compound	system	functional	remark	result
O-vacancy defect near the interface of an amorphous La2O3 film on amorphous SiO2	depth 6.1 Å from interface 1 into amorphous La2O3, site bonded to 4 La, E_F at VBM(a-La2O3), relative to gas-phase O2 molecules	HISS	one site in one model; a nearby site is lower; a lower state of another sort isn't counted; a lower structure may be missing; not checked against measurements	formation energy (q = +2) -1.91 eV
O interstitial near the amorphous HfO2/amorphous Al2O3 interface	1.9 Å into the amorphous Al2O3 from interface 1, bonded to 1 Al + 2 Hf at charge +2, bonded to 2 Al + 1 Hf at charge -2, Fermi level at the VBM of amorphous HfO2, against O2 molecules	HSE06 hybrid DFT	one site in one model; not checked against measurements	formation energy (q = 0) 0.32 eV